Q: What does r2SCAN+D3(BJ) give for ScBi3Se4Te2 [Cm]?
A: The average nearest-neighbor distance around Bi (CN = 3) is 2.880 Å.

Task: estimate the r2SCAN+D3(BJ) result for BiSbSe3 [No. 31].
Answer: average nearest-neighbor distance around Bi (CN = 3) 2.794 Å